Simulation summary

LiSc6RhBr12 (R-3) by DFT-r2SCAN -> magnetization M 0.00 μ_B/atom
W3TeF16 (P1) by r2SCAN+rVV10 -> magnetization M 0.00 μ_B/atom
Sr2WO5 (P21/c) by DFT-HSE06 -> magnetization M 0.00 μ_B/atom
germanium monosulfide (GeS) (R3m) by optB86b-vdW -> magnetization M 0.00 μ_B/atom
LiGd7Cu15TaO32 (P1) by r2SCAN+U (remark: the magnetic order is undecided) -> magnetization M 0.77 μ_B/atom
magnesium palladium silicide MgPd5Si (P4/mmm) by DFT-r2SCAN -> magnetization M 0.00 μ_B/atom
barium tantalum selenide BaTa2Se4 (Pbcm) by r2SCAN+rVV10 -> magnetization M 0.00 μ_B/atom
CaAu3Ga4 intermetallic (P4/mmm) by r2SCAN+rVV10 -> magnetization M 0.00 μ_B/atom